1. amorphous InGaZnO4 (cooled at 270 K/ps), O atom (bonded to 1 In, 1 Ga and 2 Zn; to 2 In and 1 Ga without the defect; 3.25 Å from the defect) at interstitial H (charge -1; as a hydroxyl; nearest metals Zn at 2.4 Å, Ga at 2.4 Å, Ga at 2.8 Å, Ga at 3.4 Å and Ga at 3.6 Å): HSE06 on r2SCAN geometries (remark: such values missed their lab check; a learned potential made the glass; metals trap two of the electrons, and in HSE06 such forms are almost never as stable as charge +1; includes a lasting rearrangement of the glass; the sign means little, as η is near 1) electric quadrupole coupling constant C_Q of the O-17 nucleus -4.20 MHz